Computed values

Compound	Space group	System	Theory	Remark	Result
monoclinic hafnium(IV) oxide	-	complex of a tungsten-on-hafnium substitution and an interstitial hydrogen atom (W_Hf–H_i), spin-polarized, total moment 2 μB at charge state -1 and 1 μB at charge state -2, not the lowest-energy structure but a metastable one at charge state -1	HSE06 hybrid DFT	such energies were too low in their lab check	vertical optical transition energy for electron ionization at q = -2 2.38 eV
amorphous oxide of Ga and Zn in the atomic ratio 1:1	-	Zn atom (bonded to 3 O; to 4 O without the defect; 3.84 Å from the defect) at an O vacancy holding two H (charge 0; as two H on metals; the missing O was bonded to 2 Ga and 1 Zn; nearest metals Ga at 1.7 Å, Ga at 2.9 Å, Ga at 3.1 Å, Zn at 3.6 Å and Ga at 3.7 Å)	LAK on r2SCAN geometries	such values missed their lab check; a learned potential made the glass; includes a lasting rearrangement of the glass	zinc-67 quadrupolar coupling C_Q 47.5 MHz
cristobalite-like GeSe2	I-42d	interstitial Mo	DD-RSH-CAM	a lower state may be missing; this method missed its lab check on levels	spectral width of the emission at room temperature (h⁺ capture, initial q = +1) 0.25 eV
TiSi	Pnma	Pd migration by the vacancy mechanism, on Ti's site, paired with a vacancy of Ti, axes b < c < a	r2SCAN meta-GGA	not checked against measurements	vacancy–solute binding energy, positive for attraction 0.47 eV
amorphous oxide of Ga and Zn in the atomic ratio 1:2	-	Zn atom (bonded to 5 O; to 4 O without the defect; 3.00 Å from the defect) at an O vacancy (charge +2; the missing O was bonded to 4 Zn; nearest metals Zn at 1.9 Å, Zn at 2.1 Å, Zn at 2.4 Å, Zn at 3.0 Å and Zn at 3.3 Å)	LAK on r2SCAN geometries	such values missed their lab check; a learned potential made the glass	zinc-67 quadrupolar coupling C_Q -24.0 MHz
the gas-phase reaction cyclo[CH2CH2CHCHCHCHCHCH] → cyclo[CCHCH2CHCHCHCHCH] + H2	-	-	PBE0-D3(BJ)	not checked against measurements; a species has a lower, rearranged form	enthalpy of reaction at 298 K 124.0 kJ mol⁻¹; entropy of reaction at 298 K and 1 bar 130 J/(mol K)
(2×1)-reconstructed Si(100) carrying one F on every dimer atom	-	etch step (*Si)SiF3 + Cl(g) → *Si• + SiClF3(g) (Cl• breaking the last Si-Si back bond; once the site has reacted with 2 F2), lateral cell area of 1.18 nm²	rev-vdW-DF2//r2SCAN+rVV10	r2SCAN+rVV10 missed its lab check on barriers; a barrierless path may exist; semilocal DFT tends to lower or remove radicals' barriers	E(TS) − E(adsorbed state) 0.05 eV
LaAlO3 (amorphous)	-	reaction La-O + HCl → La-Cl + H-O of one molecule with one La-O bond, molecule-free reference at a typical 2.43 Å bond, attacked La 8-fold coordinated by O, leaving O bound to 4 La at 103°, 105° and 110° to the bond	r2SCAN+rVV10	a learned potential made the glass	Bader charge on La at the site of attack 2.14 e; atoms-in-molecules (AIM) net charge of the leaving oxygen -1.35 e
bare Rh(111)	-	band of the C-H stretch of CH bonded to two C and Ru (5 modes per cell) at the reacting site after the step RuCp2 → Ru(C5H5)* + C5H5*, 1.0 nm² cell	r2SCAN+rVV10	not checked against measurements; the product may have lower forms	per-cell infrared absorption intensity for light polarized normal to the surface 2.0 km/mol
amorphous oxide of In and Ga in the atomic ratio 1:5	-	H atom (of a hydroxyl; nearest O at 1.019 and 1.54 Å; its O has Ga at 1.85 Å (which has 4 O), In at 2.12 Å (6 O)) at interstitial H (charge +1; as a hydroxyl; nearest metals Ga at 2.4 Å, Ga at 2.5 Å, In at 2.5 Å, Ga at 2.7 Å and Ga at 3.3 Å)	LAK on r2SCAN geometries	such values missed their lab check, which had only other elements; a learned potential made the glass	C_Q(²H) 0.144 MHz; asymmetry parameter of the nuclear quadrupole interaction 0.23
antipolar HfO2 (orthorhombic, Pbca, No. 61) with site occupancies of 3.12% Al (cation) and 1.56% H (anion)	-	0 GPa, Hf31AlO63H quasirandom supercell, single configuration	r2SCAN+rVV10	-	cell volume normalized per cation site 32.60 Å3
O vacancy with added H and F near the interface of SiO2 on Si(001) (model 2)	-	d_int = 0.8 Å (in Si, from interface #1)	HISS	one site in one model; not checked against measurements	E_bind (free H and F atom reference, >0 = bound), q = 0 in both initial and final states 6.80 eV; binding energy (positive if bound) relative to a free H atom and a free F atom (Fermi level at the VBM of Si) 6.80 eV; binding energy (positive if bound) relative to a free H atom and a free F atom (Fermi level at mid-gap of Si) 6.80 eV; binding energy (positive if bound) relative to a free H atom and a free F atom (Fermi level at the CBM of Si) 6.80 eV